Calculated properties

bare GaAs(110) surface, Cl atom (bonded to Zr, and to Ga of the surface; one of 2 alike) of intact adsorbed ZrCl4, coverage 0.74 × 10¹⁴ cm⁻² by HSE06 ΔSCF on r2SCAN+rVV10 geometries (remark: its lab check passed, but had no case like this) => binding energy Eb of the chlorine 2p3/2 level with respect to the vacuum level of the surface without adsorbates (calibrated to one measured line) 203.83 eV
cubic AuAl₂ (purple gold) (#225), unsupported 3.12-nm-thick nanosheet with (111) faces, made, 27-atomic-layer slab, both surfaces Al-terminated, unrelaxed spacing of 0.87 Å to the subsurface Au layer, T = 300 K, transport along [12̄1] by PBEsol on rescaled r2SCAN geometries (remark: not checked against measurements) => ballistic conductance per unit width at E − EF = -0.2 eV 24.1 G₀/nm, ballistic conductance per unit width at E − EF = -0.1 eV 23.1 G₀/nm, ballistic conductance per unit width at E − EF = +0.1 eV 23.0 G₀/nm, ballistic conductance per unit width at E − EF = +0.2 eV 22.5 G₀/nm